[r2SCAN meta-GGA] MgPd5Se (P4/mmm): cell volume per atom = 16 Å³ per atom
[r²SCAN+SOC] CaAuGe (P6₃/mmc, hexagonal), at the lattice parameters of CaPtGe: density of electronic states g(E) within roughly 0.2 eV on either side of the Fermi level = 0.686 states/eV per atom
[r2SCAN meta-GGA] C15 NbCo₂ (Fd3̄m, cubic), [111] axis strained uniaxially by +1%: density of electronic states g(E) within roughly 0.2 eV on either side of the Fermi level = 1.485 states/eV per atom, energy difference ΔE with respect to the unstrained lattice = 1.423 meV atom⁻¹, uniaxial stress (tension positive) = 3.512 GPa
[GGA-PBEsol] HgZn₃S₄ (Cm, monoclinic), under 2 GPa: cell volume per atom = 20 Å³ per atom
[r²SCAN+rVV10] Zn4Se3Te (Pmm2): lowest optical-branch frequency at the BZ center (negative for an imaginary mode) = 52.83 cm-1
[GGA-PBEsol] Ge₇Sn₃ (Imm2, orthorhombic): E_f = 0.0 eV/atom
[DFT-LDA] Hf₄AlSnC₂ (P6̄m2, hexagonal): density of electronic states g(E) within roughly 0.2 eV on either side of the Fermi level = 0.294 states/eV per atom
[HSE06 hybrid DFT] CrB-type ScSi (Cmcm): cell volume per atom = 18 Å³ per atom
[r2SCAN meta-GGA] Sr₂Zn₂In₂Al₃Ga (C2, monoclinic): D_calc = 5.059 g/cm³, average nearest-neighbor distance = 2.771 Å, a-axis lattice constant = 6.249 Å, b = 11.54 Å, lattice constant c = 6.245 Å, conventional unit cell angle β = 90.44 deg
[HSE06 hybrid DFT] SrK₂SiS₃Se (P1, triclinic) (remark: without LO-TO splitting): top zone-centre optical mode = 521 cm-1
[r2SCAN meta-GGA] ScZrTaO₆ (P4₂nm, tetragonal), ε_biax = +2.4% in the (001) plane: lowest optical-branch frequency at the BZ center (negative for an imaginary mode) = 53.02 cm-1
[HSE06 hybrid DFT] KCd₄Sb₃ (P4/mmm, tetragonal): lowest optical-branch frequency at the BZ center (negative for an imaginary mode) = -26.78 cm-1
[DD-r²SCANH] YSc5WO12 (P1), +2% biaxial strain in the (001) plane: theoretical lowest direct bandgap = 5.443 eV
[GGA-PBEsol] Mg₃Mn₃Se₄Te₂ (P3m1, trigonal) (remark: not the ground state): G_Hill = 11.99 GPa, Hill Young's modulus E_H = 32.97 GPa, stiffness matrix element C11 = 62.62 GPa, stiffness matrix element C12 = 35.06 GPa, stiffness matrix element C13 = 32.48 GPa, stiffness matrix element C33 = 68.90 GPa
[r2SCAN meta-GGA] CuHg₂GaSe₄ (I4̄, tetragonal), +0.75% [110]/[001] shear strain: energy difference ΔE with respect to the unstrained lattice = 0.128 meV atom⁻¹, shearing stress (τ) = 0.217 GPa
[HSE06 hybrid DFT] GaAl2As3 (I-4m2), +2.4% biaxial strain in the (110) plane: theoretical lowest direct bandgap = 1.911 eV
[SCAN0] Mg₂Cd₃S₅ (R3̄m, rhombohedral), ε_biax = -1% in the (101̄0) plane: theoretical lowest direct bandgap = 3.408 eV
[SevenNet-0 (machine-learned potential)] SrGaB₂S₂O₄ (P1̄, triclinic) (remark: doubtful: it relaxed to a cell whose proportions differ from the given one's by over 8%): G_Hill = 30.29 GPa, Hill Young's modulus E_H = 78.90 GPa, largest normal-mode wavenumber at the simulation cell's Brillouin-zone center = 1326 cm-1, excess enthalpy over a mechanical mixture of R3̄ SrGaB₂O₆ and R3̄ SrGaB₂S₆ = -34.18 meV atom⁻¹, Poisson's ratio (Voigt–Reuss–Hill average) = 0.302, polycrystalline P-wave velocity = 5.516 km s⁻¹
[HSE06 hybrid DFT] Ag₂HgSiSe₃Te (Cm, monoclinic), ε_biax = +1.5% in the (001) plane: theoretical E_g = 0.7 eV
[GGA-PBEsol] Ca2CdO3 (P-3m1) (remark: without LO-TO splitting): top zone-centre optical mode = 490 cm-1
[WC] PtAu₂Zn₃ (P4/mmm, tetragonal), at the lattice parameters of NiAu₂Zn₃: density of electronic states g(E) within roughly 0.2 eV on either side of the Fermi level = 0.313 states/eV per atom
[MS-PBEl] WVC₂ (P6̄, hexagonal): density of electronic states g(E) within roughly 0.4 eV on either side of the Fermi level = 0.361 states/eV per atom
[r2SCAN meta-GGA] La₂ZnCd₃ (P6̄m2, hexagonal): E_f = -0.4 eV/atom
[HSE06 hybrid DFT] Ga₂Al₂NSb₃ (Cm, monoclinic): E_f = -0.1 eV/atom